- rhombohedral Li$_4$SnSb$_2$ (R$\bar{3}$m): r2SCAN meta-GGA formation energy -0.5 eV per atom
- NaAg2PtCl8 (P2/m): r²SCAN+rVV10 formation energy -0.9 eV per atom
- Sc2Ti4Ga3C3 (C2/c): r2SCAN meta-GGA formation energy -0.8 eV per atom
- orthorhombic Nb$_3$Rh$_3$Ir$_2$ (Pmmm): r2SCAN meta-GGA formation energy -0.6 eV per atom
- orthorhombic Ni$_{14}$RhAu (Amm2): r2SCAN meta-GGA formation energy 0.1 eV per atom
- Ta6W (R-3): r2SCAN meta-GGA formation energy 0.0 eV per atom
- Hf2MnPd (Fm-3m): r2SCAN meta-GGA formation energy -0.3 eV per atom
- monoclinic InAl$_5$ (C2/m): r2SCAN meta-GGA formation energy 0.1 eV per atom
- orthorhombic Y$_2$Ni$_2$Au (Cmmm): r2SCAN meta-GGA formation energy -0.6 eV per atom
- monoclinic Ba$_8$InSn$_2$ (C2/m): r2SCAN meta-GGA formation energy -0.5 eV per atom
- rhombohedral ScHf$_3$Mo$_8$ (R3m): r2SCAN meta-GGA formation energy -0.1 eV per atom
- KAlS2 (C2/c): r²SCAN+rVV10 formation energy -1.5 eV per atom
- CoIrGe4 (P4/mmm): r2SCAN meta-GGA formation energy -0.1 eV per atom
- orthorhombic Sr$_4$GaGe$_3$ (Pmm2): r2SCAN meta-GGA formation energy -0.7 eV per atom
- hexagonal YPt$_4$Ga$_6$ (P$\bar{6}$m2): r2SCAN meta-GGA formation energy -0.8 eV per atom
- monoclinic RbLa$_2$Cl$_6$ (C2/c): r²SCAN+rVV10 formation energy -2.6 eV per atom